DFT results

Within r2SCAN+U, VCs2Br4 (Imma) is found to have a cell volume per atom of 37.8 Å³ per atom.

Ga3Ba2Si (P6/mmm) was studied in r²SCAN, where its cell volume per atom equals 27.8 Å³ per atom.

TiSBr (F-43m) was studied in r2SCAN+rVV10, where its largest local moment equals 0.38 μB, its spontaneous magnetization equals 0.00 T and its energy by which FM order is favored over the best competing order equals -4.3 meV per magnetic atom.

MnSb2Se4 (C2/m) was studied in r2SCAN+rVV10, where its magnetic moment equals 0.00 μB/atom.

IrV2B2 (Cmmm) was studied in r²SCAN, where its bulk modulus B equals 298 GPa.

ZrScLiO4 (P4322) was studied in r²SCAN, where its magnetic moment equals 0.00 μB/atom.

Within DD-r2SCANH with spin-orbit coupling, TaMoTcTe6 (P1) is found to have a computed electronic band gap of 0.69 eV.

CaSiF6 (R-3) was studied in HSE06, where its computed electronic band gap equals 10.16 eV.

Within r²SCAN, Fe2Na7S6 (C2/m) is found to have a largest local moment of 3.53 μB, a spontaneous magnetization of 0.00 T and an energy by which FM order is favored over the best competing order of -9 meV per magnetic atom.

EuLi2Te2 (I4/mmm) was studied in PBE, where its largest local moment equals 6.95 μB, its spontaneous magnetization equals 0.62 T and its energy by which FM order is favored over the best competing order equals 1 meV per magnetic atom.

Within r²SCAN, ordered Sr0.5Ca0.5F2 (Pnma) is found to have a heat of formation of -4.19 eV per atom.

Within r2SCAN+rVV10, ZrAgCsSe3 (Cmcm) is found to have a heat of formation of -1.26 eV per atom.